First-principles data

r2SCAN+rVV10 predicts that an O atom (in CHO2; bonded to C, and to 2 Hf of the surface) of reacted HCOOH (split into CHO2 (on Hf) and H (on N)) on aminated (001) surface of monoclinic HfO₂ with 3.8 bridging NH₂ and 3.8 bridging OH groups per nm² (coverage 0.95 per nm²) (remark: the surface is metastable, as it has a lower form; other products may be lower) has a bond distance R(O–C) of 1.29 angstrom, a minimum adsorbate–substrate bond length d(O–Hf) of 2.36 angstrom, a max. O-Hf bond length (adsorbate-substrate) of 2.37 angstrom and a vertical distance above the highest heavy atom of the adsorbate-free surface of 0.0 angstrom.